DFT results

We ran TASK on an O vacancy near the interface of SiO2 on Si(110) (4.7 Å into the amorphous SiO2 from interface 2, at a site bonded to 2 Si) (remark: one site in one model; a metastable level in HSE06; the same calculation in HSE06 missed its lab check) and found that its defect level (+2/+1) above EV of silicon is 0.25 eV.
When a Si dangling bond (backed by two Si and one O) with B in place of the Si near the interface of Al2O3 on Si(001) (0.6 Å into the Si from interface 2, the lower (001) face of Si against Al2O3) is calculated with DFT (r2SCAN) (remark: one site in one model; one charge is only metastable; the same calculation in HSE06 missed its lab check), the defect level (0/-1) above EV of silicon is 1.15 eV.
We ran hybrid DFT (HSE06) on an O vacancy near the interface of HfO2/SiO2 on Si(110) (1.0 Å into the amorphous SiO2 from interface 2, the first interface of SiO2 with HfO2, at a site bonded to 2 Hf + 1 Si) (remark: one site in one model; one charge is only metastable; this method missed its lab check) and found that its defect level (+1/0) above EV of silicon is -0.36 eV, its depth of the (+1/0) transition level below the Si conduction band edge is 1.49 eV, its +1/0 CTL referenced to the VBM of amorphous SiO2 is 3.32 eV, its depth of the (+1/0) defect level below the conduction band edge of amorphous SiO2 is 4.16 eV, its +1/0 CTL referenced to the VBM of amorphous HfO2 is 2.49 eV and its depth of the (+1/0) defect level below the conduction band edge of amorphous HfO2 is 3.07 eV.
We ran DFT (r2SCAN) on interstitial H near the Si(001)/Si3N4 interface (0.5 Å into the Si from interface 1, bonded to 1 N at charge +1, bonded to 2 Si at charge -1) (remark: one site in one model; one charge is only metastable; the H stays a proton, with its electrons on the stack's own atoms; the same calculation in HSE06 missed its lab check) and found that its defect level (+1/0) above EV of silicon is 1.33 eV.
When a silicon vacancy close to the Si(001)/HfO2 interface (4.6 Å into the Si from interface 1, the upper (001) face of Si against HfO2, at a site bonded to 4 Si) is calculated with TASK (remark: one site in one model; the defect moves or rebonds away from this site; not converged with the cell's size; the same calculation in HSE06 missed its lab check), the defect level (0/-1) above EV of silicon is 0.77 eV.
We ran hybrid DFT (HSE06) on missing N atom near the interface of a Si2N2O film on Si(001) (0.7 Å into the amorphous Si2N2O from interface 2, at a site bonded to 3 Si) (remark: one site in one model; one charge is only metastable; the defect moves or rebonds away from this site; this method missed its lab check) and found that its defect level (+1/0) above EV of silicon is 1.31 eV, its depth of the (+1/0) transition level below the Si conduction band edge is -0.19 eV, its +1/0 CTL referenced to the VBM of amorphous Si2N2O is 3.07 eV, its depth of the (+1/0) defect level below the conduction band edge of amorphous Si2N2O is 1.94 eV, its defect level (+1/-1) above EV of silicon is 1.16 eV and its depth of the (+1/-1) transition level below the Si conduction band edge is -0.03 eV.
We ran HISS on a Si dangling bond (backed by three Si, a model of the Pb1 centre) with added O near the interface of Si(001) surface covered with Si4O5N2 (1.1 Å into the Si from interface 2) (remark: one site in one model; a lower structure may be missing; the passivant also bonds to other atoms; a nearby site is lower; a lower state of another sort isn't counted; includes a wider rearrangement of the stack; the same calculation in HSE06 missed its lab check) and found that its defect level (+1/-1) above EV of silicon is 0.22 eV.
When interstitial H near the interface of pseudomorphic Si0.75Ge0.25 on Si(001) (4.1 Å into the Si0.75Ge0.25 from interface 1, bonded to 1 Ge + 1 Si at charge +1, bonded to 1 Si at charge -1) is calculated with hybrid DFT (HSE06) (remark: one site in one model; a metastable level; this method missed its lab check), the defect level (0/-1) above EV of silicon is 0.52 eV and the depth of the (0/-1) transition level below the Si conduction band edge is 0.61 eV.
We ran hybrid DFT (HSE06) on an O vacancy near an interface of the Hf0.5Zr0.5O2/SiO2/Si(001) stack (1.7 Å into the amorphous SiO2 from interface 3, the second interface of SiO2 with Hf0.5Zr0.5O2, at a site bonded to 2 Si) (remark: one site in one model; a metastable level; not converged with the cell's size; this method missed its lab check) and found that its defect level (+2/+1) above EV of silicon is 1.03 eV, its depth of the (+2/+1) transition level below the Si conduction band edge is 0.09 eV, its +2/+1 CTL referenced to the VBM of amorphous Hf0.5Zr0.5O2 is 4.32 eV, its depth of the (+2/+1) defect level below the conduction band edge of amorphous Hf0.5Zr0.5O2 is 0.99 eV, its +2/+1 CTL referenced to the VBM of amorphous SiO2 is 4.87 eV and its depth of the (+2/+1) defect level below the conduction band edge of amorphous SiO2 is 2.60 eV.